{"compound": "Ti-doped tetragonal Hf0.5Zr0.5O2 (P42/nmc) with 6.25% of the cation sites substituted", "system": "epitaxial constraint: polar phase (111), biaxial strain -2%, orientation of lowest energy for this phase, 1 SQS, Hf15Zr15Ti2O64", "method": "r²SCAN+rVV10", "remark": "the tetragonal cell is distorted, and is tetragonal only on average", "mean Born effective charge of Ti [e]": 5.07, "mean Born effective charge of Hf [e]": 5.24, "mean Born effective charge of Zr [e]": 5.29, "mean Born effective charge of O [e]": -2.63}